Computed values

NaCdIn<sub>2</sub> (Cmcm)
functional: r2SCAN
nearest neighbours (Cd–In): 2.92 Å
nearest neighbours (Na–Cd): 3.20 Å

CsRuRhP<sub>2</sub> (I-4m2)
functional: r2SCAN
nearest neighbours (Rh–P): 2.31 Å
nearest neighbours (Ru–P): 2.31 Å
nearest neighbours (Cs–P): 3.69 Å

Ce<sub>4</sub>PaO<sub>10</sub> (I4/mmm)
functional: r2SCAN
nearest neighbours (Ce–O): 2.31 Å
nearest neighbours (Pa–O): 2.31 Å

RaCaMgAs<sub>2</sub> (Cmc2<sub>1</sub>)
functional: r2SCAN+rVV10
nearest neighbours (Mg–As): 2.65 Å
nearest neighbours (Ca–As): 2.97 Å
nearest neighbours (Ra–As): 3.43 Å

Tl<sub>2</sub>MnGeCl<sub>6</sub> (R-3)
functional: r2SCAN+U+rVV10
nearest neighbours (Mn–Cl): 2.51 Å
nearest neighbours (Ge–Cl): 2.62 Å
nearest neighbours (Tl–Cl): 3.20 Å

K<sub>3</sub>ZnMn<sub>2</sub>F<sub>9</sub> (P-3m1)
functional: r2SCAN+U
nearest neighbours (Zn–F): 2.02 Å
nearest neighbours (Mn–F): 2.09 Å
nearest neighbours (K–F): 2.92 Å

FrRb<sub>3</sub>S<sub>2</sub> (P-4m2)
functional: r2SCAN+rVV10
nearest neighbours (Rb–S): 3.35 Å
nearest neighbours (Fr–S): 3.46 Å

Ca12Ag6Ga (Im-3)
functional: r2SCAN
nearest neighbours (Ag–Ag): 2.73 Å
nearest neighbours (Ca–Ag): 2.96 Å
nearest neighbours (Ca–Ga): 3.58 Å